DFT (r2SCAN) gives the 151Eu Mössbauer parameters of Eu<sub>3</sub>Rh<sub>2</sub>B<sub>2</sub>N<sub>3</sub> [I4/mmm, No. 139] an average isomer shift relative to EuF<sub>3</sub> of -4.3 mm/s.
DFT (r2SCAN) gives the 151Eu Mössbauer parameters of KEu<sub>2</sub>MoO<sub>6</sub> [C2/m, No. 12] an average isomer shift relative to EuF<sub>3</sub> of -5.2 mm/s.